Computed values

Crystal & Case & Method & Remark & d_min(Fe–Sb), q = -1 [Å] & Δr(Fe) from the lattice site, q = -1 [Å] \\
\hline
InSb (indium monoantimonide) & Fe_In & HSE & this charge state isn't settled & 2.67 & 0.08 \\